First-principles data

Sr3Mg7Ga4 (C2/m)
functional: r²SCAN
absorption of a small sphere in water (400 to 700 nm): 18 μm²/μm³
absorption of a small sphere in water (700 to 1350 nm): 4.9 μm²/μm³

Ca2Ir3ZnSi4 (P-4m2)
functional: r²SCAN
absorption of a small sphere in water (400 to 700 nm): 26 μm²/μm³
absorption of a small sphere in water (700 to 1350 nm): 4.0 μm²/μm³

ScPt2Zn4 (P42/mnm)
functional: r²SCAN
absorption of a small sphere in water (400 to 700 nm): 18 μm²/μm³
absorption of a small sphere in water (700 to 1350 nm): 4.8 μm²/μm³

RhPtIn (P63/mmc)
functional: r²SCAN
absorption of a small sphere in water (400 to 700 nm): 19 μm²/μm³
absorption of a small sphere in water (700 to 1350 nm): 4.8 μm²/μm³